First-principles data

Compound, Symmetry, Theory, E_form [eV atom⁻¹], experiment
Aurivillius-phase barium bismuth niobate, -, r2SCAN+rVV10, -2.52, -
ZnSnSbAs, "Cc, monoclinic", r2SCAN meta-GGA, -0.17, -
Zn4OTe3, "P-43m, cubic", r2SCAN meta-GGA, -0.62, -
LaPt4Ge12, Im-3, r2SCAN meta-GGA, -0.42, -
Ti4CrGe3, "P-31m, trigonal", r2SCAN meta-GGA, -0.62, -
cesium tetrafluoroarsenate(III) (CsAsF4), "P2_1, monoclinic", r2SCAN meta-GGA, -2.58, -
TaNbO4, "C2/m, monoclinic", HSE06 hybrid DFT, -2.61, -
strontium bismuth titanate (SrBi4Ti4O15), "Cmcm, orthorhombic", HSE06 hybrid DFT, -2.34, -
sodium aurate (NaAuO2), "Cmcm, orthorhombic", r2SCAN+rVV10, -0.86, -
nickel (Ni), -, r2SCAN meta-GGA, 0.00, -
Pr9Ga4, "I4/m, tetragonal", r2SCAN meta-GGA, -0.44, -
Ba2Zr7O16, "R-3, rhombohedral", r2SCAN meta-GGA, -3.65, -
Pd5Si2, "C2/c, monoclinic", r2SCAN meta-GGA, -0.60, -
Li2AuSn, F-43m, r2SCAN meta-GGA, -0.55, -
Ca2In5Bi, Pbam, r2SCAN meta-GGA, -0.43, -
Cr2TiO5, "Cmcm, orthorhombic", r2SCAN+U, -2.68, -
TmCuO2, "P3m1, trigonal", r2SCAN meta-GGA, -2.46, -
olivine-type lithium iron arsenate, -, r2SCAN+U, -1.79, -
BiRuO5, "P1, triclinic", r2SCAN+rVV10, -0.92, -
TaNbC2, "C2/m, monoclinic", r2SCAN meta-GGA, -0.67, -
Sr2Pd, "C2/m, monoclinic", r2SCAN+rVV10, -0.42, -
chalcopyrite AgGaS2, I-42d, r2SCAN meta-GGA, -0.63, "formation enthalpy -302.8 kJ/mol (298 K, EMF)"
Co3Ni13, Amm2, r2SCAN meta-GGA, 0.03, -
LaNiI, "P-3m1, trigonal", r2SCAN+rVV10, -0.96, -